We ran ωB97M-V//PBE0-D3(BJ) on the gas-phase reaction SnMe3(NEt2) → SnMe3 + NEt2 (remark: not checked against measurements) and found that its bond-breaking enthalpy at 298 K is 263.3 kJ mol⁻¹, its reaction free energy at 298 K and 1 bar is 208 kJ mol⁻¹, its reaction free energy at 500 K and 1 bar is 169 kJ mol⁻¹ and its reaction free energy at 700 K and 1 bar is 131 kJ mol⁻¹.
We ran ωB97M-V//ωB97X-D3(BJ) on the gas-phase dissociative ionization e⁻ + Co(MeCp)2 → Co(MeCp) + MeCp⁺ + 2 e⁻ (remark: not checked against measurements; a ground state's spin is unsure) and found that its thermochemical threshold at 0 K is 11.60 eV.
When polar o-Hf0.5Zr0.5O2 co-doped on the cation sublattice with Lu (3.12%) and Ta (3.12%) (zero stress, single Hf15Zr15LuTaO64 SQS, single domain, axis 1 ∥ long axis, axis 3 ∥ P (fluorite reference)) is calculated with r2SCAN (remark: not checked against measurements), the elastic stiffness coefficient c44 (Voigt notation) is 91 GPa, the elastic stiffness coefficient c55 (Voigt notation) is 87 GPa and the elastic stiffness coefficient c66 (Voigt notation) is 128 GPa.
We ran r2SCAN-D4//ωB97X-D3(BJ) on the product complex in the Ni(CH2CHCH2)(SiH3) + CH3CHCH2 silylation channel of the gas-phase Ni(CH2CHCH2)2 + SiH4 reaction (spin multiplicity 1) (remark: not checked against measurements) and found that its relative enthalpy ΔH at 298 K (isolated reactants taken as zero) is -63.6 kJ mol⁻¹.
When the reaction Si-O + H2O → Si-OH + H-O of one molecule with one Si-O bond in borosilicate glass with four B to 15 Si (modelled as Si30B8O72) (at one 1.62 Å bond picked for a low transition state, with the attacked Si bonded to 4 O, and the leaving O to 2 Si at an angle of 149° to the bond) is calculated with r2SCAN on r2SCAN+rVV10 geometries (remark: the same calculation in r2SCAN+rVV10 missed its lab check on reaction energies; the glass is a bond-switching model), the overall reaction energy from the free gas molecule and guest-free glass to the product (negative if downhill) is -0.23 eV.
We ran transition-state theory on ωB97M-V//r2SCAN+rVV10 on Mo(CO)6 adsorbed on amorphous Si3N4 with 4.3 NH2 and 4.3 NH per 100 Å² of surface (slab cell with a surface area of 1.16 nm²) (remark: not checked against measurements; one patch of a glass that a learned potential made; the slab has a lower form) and found that its activation energy of non-dissociative desorption at 250 °C (Arrhenius) is 0.49 eV, its base-10 logarithm of the rate constant for desorption of the intact molecule in s⁻¹ at 150 °C is 10.9, its base-10 logarithm of the rate constant for desorption of the intact molecule in s⁻¹ at 250 °C is 12.1 and its base-10 logarithm of the rate constant for desorption of the intact molecule in s⁻¹ at 350 °C is 12.8.
When an O atom (bonded to 3 In; 2.94 Å from the defect) at an O vacancy holding one H (charge +1; as H on metal; the missing O was bonded to 2 In and 2 Zn; nearest metals Zn at 1.7 Å, In at 2.5 Å, In at 2.7 Å, Zn at 2.8 Å and Ga at 3.1 Å) in a-InGaZnO (In:Ga:Zn = 5:1:3) is calculated with r2SCAN (remark: such values missed their lab check; a learned potential made the glass; includes a lasting rearrangement of the glass), the C_Q(¹⁷O) is 4.18 MHz and the EFG asymmetry parameter η is 0.52.
When aqueous [WO(C2O4)(OH)2(H2O)] (distorted octahedral, singlet, ligand bound by 2 carboxyl O; ligand, in any protonation state: oxalate) is calculated with B3LYP-D4/C-PCM with no outer waters, the highest harmonic frequency is 3810 cm-1.